DFT results

[r2SCAN+rVV10] orthorhombic Pca2₁ Hf₀.₅Zr₀.₅O₂, (011) thin film, in-plane biaxial strain +3%, one Hf₁₆Zr₁₆O₆₄ quasirandom supercell, homogeneous ferroelectric switching with the path passing through the tetragonal polymorph (remark: not checked against measurements; the tetragonal structure is distorted): polarization switching barrier = 46.7 meV per formula unit, half the switched polarization along c = 43.7 μC/cm2, spontaneous polarization in the film thickness direction = 30.0 μC/cm2
[r2SCAN+rVV10] wz-Al₀.₆₇Sc₀.₃₃N with a cation-site Y concentration of 16.7%, (0001) film, +2% biaxial strain, Al₂₄Sc₁₆Y₈N₄₈ SQS cell, homogeneous polarization switching via the h-BN-like structure (remark: not checked against measurements): polarization switching barrier = 95.3 meV per formula unit, ΔE between final and initial polarization states, E_final − E_initial, with dopants kept on their original sites = 0.3 meV per formula unit
[r²SCAN] polar o-ZrO₂ co-doped on the cation sublattice with Sr (6.25%) and W (6.25%), σ = 0, one Zr₂₈Sr₂W₂O₆₄ SQS supercell, coherent polarization reversal with polar/spacer layer exchange (remark: not checked against measurements): polarization switching barrier = 15.6 meV per formula unit, ΔE between final and initial polarization states, E_final − E_initial, with dopants kept on their original sites = -6.2 meV per formula unit, half the switched polarization along c = 48.8 μC/cm2
[r²SCAN] wz-ZnO with a cation-site Co concentration of 8.33%, stress-free, single Zn₄₄Co₄O₄₈ special quasirandom structure, collective polarization reversal through the hexagonal-BN-like intermediate (remark: not checked against measurements; a structure has almost no gap, so the k-mesh may be too coarse): polarization switching barrier = 119.7 meV per formula unit, ΔE between final and initial polarization states, E_final − E_initial, with dopants kept on their original sites = 0.0 meV per formula unit